MACE-MPA-0 (machine-learned potential) run on Fe6PtPd (Fm-3m), +1.5% uniaxial strain along [001] finished: E_strain = 0.414 meV atom⁻¹, uniaxial tensile stress (negative in compression) = 0.785 GPa
MACE-MPA-0 (machine-learned potential) run on WCo₅PtAl intermetallic (Amm2) finished: formation energy = -0.17 eV per atom
r2SCAN+rVV10 run on titanium palladium nickel silicide (Ti₂PdNiSi₄) (Pm), uniaxial strain ε = -3.6% along [010] finished: volume = 13.6 Å³ per atom
MACE-MPA-0 (machine-learned potential) run on In₄Ga₂N₅As (P3m1) (remark: doubtful: it includes the strain energy of another functional's geometry) finished: formation energy = 0.01 eV per atom
SevenNet-l3i5 (machine-learned potential) run on Mn₆SiGeC₂ (I4̄2m), under biaxial strain of +1% in the (001) plane finished: volume = 11.2 Å³ per atom
PET-OMat-S (machine-learned potential) run on SiCP₂ (P2₁) finished: energy relative to the Pmn21 ordering = 33.80 meV atom⁻¹
HSE06 run on barium cobalt sodium nitride (Ba₂CoNaN) (P4/mmm) finished: N(E) within ~0.2 eV of EF = 0.390 states/eV per atom, G_VRH = 24.10 GPa, modulus of elasticity (Hill average) = 61.28 GPa, elastic constant C11 = 79.39 GPa, elastic constant C12 = 8.28 GPa, elastic constant C13 = 16.40 GPa
PET-OMat-S (machine-learned potential) run on GdRhGa (P-62m) finished: volume = 19.6 Å³ per atom
PET-OMat-S (machine-learned potential) run on sodium yttrium cobalt oxide (NaYCo₄O₈) (F4̄3m), -3% biaxial strain in (001), no Poisson relaxation finished: E_strain = 21.28 meV atom⁻¹, ⟨σ∥⟩ (tension positive) = -11.52 GPa
HISS run on ScMn₂Zn₄ intermetallic (I4/mmm) (remark: not the ground state) finished: N(E) within ~0.2 eV of EF = 0.377 states/eV per atom, spin polarization around the Fermi energy = -32.30 %, max. atomic spin moment ms = 4.330 μB
r2SCAN run on HfRu₂Cu intermetallic (P4/mmm), 4 GPa finished: volume change = -1.739 %
r2SCAN run on Ta2MnCuPt12 (I4/mmm) finished: net magnetic moment μ = 0.30 μB/atom
r2SCAN run on orthorhombic indium vanadate, under biaxial strain of +1% in the (001) plane finished: electron effective mass = 2.38 m_e
SOGGA run on niobium tin sulfide (NbSn₂S₆) (C2/m), uniaxial strain ε = -3% along [001] finished: N(E) within ~0.2 eV of EF = 0.232 states/eV per atom
PBEsol run on MnAuNiAl intermetallic (Pmmm) (remark: not the ground state) finished: formation energy = -0.24 eV per atom
r2SCAN run on Cs₅AuO₂Te (P4/mmm), uniaxial strain ε = -0.75% along [001] finished: volume = 39.2 Å³ per atom